First-principles data

hybrid DFT (HSE06) predicts that Bi on Ga's site in beta-Ga2O3 [C2/m] (on the Ga site with 6 O neighbours at a mean 2.00 Å, net spin 0 μB at charge +2 and 1 μB at charge +1) (remark: from an extrapolated curve; such barriers missed their lab check, and real ones can be far lower) has a classical electron-capture energy barrier from the crossing of the configuration-coordinate curves, initial charge +2 of 0.20 eV.

HSE06 ΔSCF on r2SCAN geometries predicts that an O atom (neighbours In at 2.10 Å (which has 5 O), In at 2.13 Å (5 O), In at 2.20 Å (5 O); 2.62 Å from the defect) at an O vacancy holding one H (charge +1; as H on metal; the missing O was bonded to 4 In; nearest metals In at 2.1 Å, In at 2.2 Å, In at 2.4 Å, In at 2.8 Å and Zn at 3.7 Å) in indium zinc oxide (amorphous, 2 In per 1 Zn) (remark: not checked against measurements; a learned potential made the glass; the structure isn't a minimum in HSE06; without the cell's charged background, about 0.2 eV higher per unit of positive charge) has an O 1s chemical shift in binding energy, referenced to the average of all O sites in the defect-free film of 0.34 eV.

hybrid DFT (HSE06) gives interstitial H in amorphous In-Hf oxide (In:Hf = 5:1) (155-atom sample no. 6, Fermi level at the conduction band minimum, against ½H2) (remark: a learned potential made the glass; not checked against measurements) a lowest defect formation energy over all sites, charge state +1 of -1.35 eV and a formation energy of the charge -1 defect at its most stable site, with only hydrides counted in the -1 state of 0.92 eV.

rev-vdW-DF2 gives the surface-bound F atom on a slab of CoSi(100) with Co and Si in the top layer (1.3 × 10¹⁴ F atoms/cm², lowest-energy position) a perpendicular height of fluorine measured from the outermost atoms of the clean surface of 1.75 Å, a shortest F–Si distance of 1.66 Å and a F Bader charge of -0.85 e.

optB88-vdW//rev-vdW-DF2 predicts that Ru(CH2CHCHCH2)(PhEt) adsorbed on Ru(0001) precovered with 0.6 PhEt per nm² (1.59 nm² cell, PhEt: ethylbenzene) (remark: the same calculation in rev-vdW-DF2 missed its lab check on clean surfaces; a bond is so stretched that an adsorbate may be little more than its pieces) has an energy of adsorption (negative = exothermic) of -3.10 eV and an adsorption energy relative to that on the clean surface (positive = destabilized) of 0.31 eV.

DD-PBE0 on HSE06 geometries predicts that ruthenium incorporated on the gallium sublattice (Ru_Ga) in wurtzite GaN (charge 0, spin 1/2, about Cs symmetry, nucleus: Ga with 4 N at 1.95 to 1.96 Å, 3.24 Å from the atom with the most spin, mean of 2 alike) (remark: the isotropic part lacks core polarization) has a gallium-69 contact hyperfine constant of 46.2 MHz and an axial hyperfine coupling constant b of ⁶⁹Ga (with A∥ = a + 2b) of 2.11 MHz.

DD-r2SCAN predicts that Re on C's site in C [Fd-3m] (net spin 2 μB at charge +1 and 1 μB at charge 0) (remark: such values missed their lab check) has a Franck–Condon shift d_FC in charge state +1, from the geometry of charge state 0 of 0.04 eV, a HR factor, q = +1, starting at the q = 0 geometry of 0.40, an effective phonon frequency ħΩ for charge state +1 in the +1/0 configuration coordinate diagram of 93 meV, a Franck–Condon shift d_FC in charge state 0, from the geometry of charge state +1 of 0.04 eV, a HR factor, q = 0, starting at the q = +1 geometry of 0.40 and an effective phonon frequency ħΩ for charge state 0 in the +1/0 configuration coordinate diagram of 94 meV.

r2SCAN ΔSCF on HSE06 geometries gives an Al atom (bonded to 3 O at 1.81 to 1.91 Å and 1 Al at 2.48 Å; 1.9 Å from the defect's centre; 5.0 Å into the amorphous Al2O3 from the interface at the C face (000-1) of 4H-SiC) at an O vacancy (charge 0; 5.3 Å into the amorphous Al2O3 from the interface at the C face (000-1) of 4H-SiC) in a stack of Al2O3 on (0001)-oriented SiC (4H polytype) (remark: atoms' shifts narrowly missed their lab check; one small model of the interface; the frozen core made Al's shifts 12% off in test molecules) an Al 2p binding energy shift relative to the average inside the defect-free amorphous Al2O3 of -0.86 eV.